Calculated properties

Calculations on ScRuGa [Imma] with r²SCAN yield a mean atomic volume of 16.4 Å^3/atom. Calculations on Zr₅Pt₃ [P6₃/mcm] with r²SCAN yield a mean atomic volume of 19.9 Å^3/atom.